First-principles data

HSE gives a tantalum–strontium defect pair (Ta_Hf–Sr_Hf) in m-hafnia (charge 0, spin 1/2, about C1 symmetry, nucleus: Hf with 7 O at 2.03 to 2.23 Å, 3.09 Å from the atom with the most spin) (remark: the isotropic part lacks core polarization) a ¹⁷⁷Hf isotropic hyperfine parameter a_iso of -7.11 MHz and a dipolar ¹⁷⁷Hf hyperfine coupling constant T (A∥ = a_iso + 2T) of -0.33 MHz.